Relaxed structures from a DFT study of the gas-phase protolysis Ti(NH2)I3 + NH3 → Ti(NH2)2I2 + HI

They can include metastable forms and fragments. Learned potentials proposed many of the starting structures.

A free molecule (2 H, 3 I, 1 N and 1 Ti atoms, singlet), relaxed in ωB97X-D3(BJ):
7
pbc="F F F"
Ti -0.105 -0.596 -0.027
I -2.095 -1.098 1.446
I -0.661 -1.206 -2.404
I 1.921 -1.81 0.834
N 0.248 1.198 0.032
H -0.234 1.889 -0.532
H 0.926 1.624 0.653

The reactants' complex (5 H, 3 I, 2 N and 1 Ti atoms, singlet), relaxed in ωB97X-D3(BJ):
11
pbc="F F F"
Ti 0.35 0.137 -0.158
I -0.229 1.905 1.651
I -0.794 0.183 -2.461
I 1.331 -2.187 0.354
N 1.924 1.009 -0.57
H 2.262 1.886 -0.199
H 2.578 0.615 -1.239
N -1.624 -0.779 0.572
H -1.834 -1.621 0.043
H -1.572 -1.025 1.556
H -2.391 -0.125 0.452
